DFT results

| Compound | Space group | Case | Theory | Remark | Result |
|---|---|---|---|---|---|
| hexagonal SrPtAs | P63/mmc | - | r²SCAN | - | cell volume per atom 23.7 Å3/atom |
| In | Im-3m | (110) surface, 16.2 Å film | PBE | - | mean nearest-neighbor separation 3.267 Å; film thickness t from the outermost nuclear positions 13.45 Å; shortest interatomic distance 3.257 Å |
| monoclinic Cu2Al3 | C2/m | (010) facet, 4.4 Å thick | PET-MAD-S 1.6 (machine-learned potential) | - | surface energy σ 1.40 J m⁻² |
| orthorhombic Ru3Ir | Imm2 | (100) facet, 6.7 Å thick | PBE | doubtful: it includes the strain energy of another functional's geometry | surface energy σ 3.42 J m⁻² |
| orthorhombic Ni5AgIn6 | Pmmm | - | PBEsol | doubtful: it includes the strain energy of another functional's geometry | formation energy from the elements -0.14 eV per atom |
| monoclinic GeSi15 | Cm | - | GFN1-xTB (tight binding) | - | theoretical largest spacing between adjacent energy levels near the Fermi level 0.287 eV; theoretical electronic gap between occupied and empty levels 0.287 eV |
| rhombohedral NaYS2 (sodium yttrium sulfide) | R-3m | (11-20) facet, 9.8 Å thick | r²SCAN | - | CBM depth below vacuum 2.66 eV |
| monoclinic HfTiSSe3 | Pm | 2D sheet, 1L | PBE+D3(BJ) | - | work function φ 5.33 eV |